Calculated properties

Calculations on 1L GaS/VSe2 with r²SCAN+rVV10 with HSE06 band edges (remark: this method failed a lab check: a barrier's change between two contacts, against spectra) yield an n-SBH of 1.582 eV and a p-SBH of 1.692 eV. With r²SCAN with HSE06 band edges, we obtain for a Mo5Si3 contact to Si (111), with interfacial Hf (remark: this method failed its lab check) an n-SBH of 0.42 eV and a p-SBH of 0.70 eV. Calculations on Si0.9Y0.1O1.67N0.19/GaN with r²SCAN with hybrid band edges (remark: a learned potential made the glass) yield a hole tunneling barrier of 1.128 eV. With r²SCAN+rVV10, we obtain for an orthorhombic Ni3B (011)/monoclinic Y2MoO6 (010) stack (remark: this method failed a lab check: work of separation) an ideal work of separation (W_sep) of 1.74 J/m².